{"compound": "IrSi", "space_group": "Pnma", "system": "cleavage along the (100) plane, MnP-type, b < a < c setting, stepped fracture surface in a 6.50 Å by 7.06 Å cell with a 63° angle between its edges", "method": "r2SCAN", "remark": "not checked against measurements", "relaxed work of separation W_sep for the lowest-energy structure found with r2SCAN (both surfaces combined) [J/m²]": 5.23}
{"compound": "HfSi2", "space_group": "Cmcm", "system": "cleavage on the (110) plane, C49 structure, axes c < a < b, cut between atomic planes 0.70 Å apart, with Si outermost on both sides, reconstructed in a cell of 3.64 × 15.05 Å", "method": "r2SCAN", "remark": "not checked against measurements; r2SCAN probably overstates the clean faces' magnetism; may depend on the slab's thickness; the slab may have begun to change phase, so it may depend on the thickness", "relaxed work of separation W_sep for the lowest-energy structure found with r2SCAN (both surfaces combined) [J/m²]": 3.63}
{"compound": "Ru", "space_group": "P63/mmc", "system": "brittle cleavage along a (0001) sheet of Rh solutes occupying Ru lattice sites, 1 Rh per 4 primitive in-plane unit cells (planar density 3.95 × 10¹⁴ cm⁻²), electrically neutral cell, fracture plane between layers initially 2.13 Å apart", "method": "r2SCAN+rVV10 on r2SCAN geometries", "remark": "not checked against measurements", "Griffith work of fracture after relaxation (both fracture surfaces together) [J/m²]": 6.32}
{"compound": "Cu", "space_group": "Fm-3m", "system": "brittle cleavage along a (111) sheet of Sn solutes occupying Cu lattice sites, 1 Sn per 2 primitive in-plane unit cells (planar density 9.04 × 10¹⁴ cm⁻²), electrically neutral cell, fracture plane between layers initially 2.06 Å apart", "method": "PBEsol on rescaled r2SCAN geometries", "remark": "not checked against measurements; the guests by themselves already part the crystal", "Griffith work of fracture after relaxation (both fracture surfaces together) [J/m²]": 1.415}